Simulation summary

Formula, Symmetry, Functional, Remark, Result
P4Te3, "R-3m, #166", SevenNet-l3i5 (machine-learned potential), doubtful: it relaxed to a cell whose proportions differ from the given one's by over 8%, G_Hill 8.13 GPa; VRH Young's modulus 22.26 GPa; elastic stiffness constant C11 50.34 GPa; elastic stiffness constant C12 37.09 GPa; elastic stiffness constant C13 16.08 GPa; elastic stiffness constant C33 32.86 GPa
C23H11F5Te2S2, P-1, rVV10, -, G_Hill 4.55 GPa; VRH Young's modulus 12.18 GPa; Poisson's ratio (Hill) 0.339
Ca2IrO4, I4/mmm, SevenNet-l3i5 (machine-learned potential), -, G_Hill 52.57 GPa; VRH Young's modulus 141.5 GPa; elastic stiffness constant C11 264.6 GPa; elastic stiffness constant C12 93.68 GPa; elastic stiffness constant C13 97.46 GPa; elastic stiffness constant C33 273.1 GPa
PtTl2F6, "P-3m1, #164", DFT (LDA), -, G_Hill 16.58 GPa; VRH Young's modulus 45.26 GPa; elastic stiffness constant C11 80.25 GPa; elastic stiffness constant C12 47.93 GPa; elastic stiffness constant C13 45.24 GPa
ordered Zr0.5Ti0.5WC2, "C2/m, #12", PET-OMAD-S (machine-learned potential), -, G_Hill 178.1 GPa; VRH Young's modulus 441.8 GPa; Poisson's ratio (Hill) 0.241; longitudinal wave speed cL in a polycrystal 6.956 km/s; polycrystalline shear wave velocity 4.065 km/s; Debye temperature (elastic) 609.3 K
TiPt2Al, P4/mmm, PET-OMat-S (machine-learned potential), -, G_Hill 61.95 GPa; VRH Young's modulus 166.5 GPa; elastic stiffness constant C11 214.9 GPa; elastic stiffness constant C12 135.3 GPa; elastic stiffness constant C13 168.3 GPa; elastic stiffness constant C33 252.9 GPa
Ti4FeCo3, "P4/mmm, #123", SevenNet-0 (machine-learned potential), -, G_Hill 39.31 GPa; VRH Young's modulus 109.9 GPa; elastic stiffness constant C11 218.4 GPa; elastic stiffness constant C12 158.6 GPa; elastic stiffness constant C13 160.2 GPa; elastic stiffness constant C33 222.7 GPa
Sc3Sb2Se, Immm, PET-OMAD-S (machine-learned potential), -, G_Hill 41.73 GPa; VRH Young's modulus 106.3 GPa; Poisson's ratio (Hill) 0.273; longitudinal wave speed cL in a polycrystal 4.912 km/s; polycrystalline shear wave velocity 2.744 km/s; Debye temperature (elastic) 320.6 K
In2Al4As5Bi, P3m1, DFT-PBEsol, -, G_Hill 28.98 GPa; VRH Young's modulus 74.86 GPa; elastic stiffness constant C11 101.0 GPa; elastic stiffness constant C12 44.38 GPa; elastic stiffness constant C13 31.82 GPa; elastic stiffness constant C33 121.1 GPa
Y2CF2, "P-3m1, #164", SevenNet-0 (machine-learned potential), -, G_Hill 43.73 GPa; VRH Young's modulus 117.3 GPa; elastic stiffness constant C11 212.1 GPa; elastic stiffness constant C12 122.0 GPa; elastic stiffness constant C13 100.5 GPa; elastic stiffness constant C33 118.8 GPa
Ti2PtAl3, "P63/mmc, #194", MACE-MPA-0 (machine-learned potential), -, G_Hill 67.34 GPa; VRH Young's modulus 170.9 GPa; elastic stiffness constant C11 210.6 GPa; elastic stiffness constant C12 63.09 GPa; elastic stiffness constant C13 88.56 GPa; elastic stiffness constant C33 210.9 GPa
CaIn2As, "P4/mmm, #123", PET-MAD-S 1.6 (machine-learned potential), -, G_Hill 15.07 GPa; VRH Young's modulus 40.30 GPa; elastic stiffness constant C11 71.20 GPa; elastic stiffness constant C12 39.07 GPa; elastic stiffness constant C13 29.20 GPa; elastic stiffness constant C33 47.50 GPa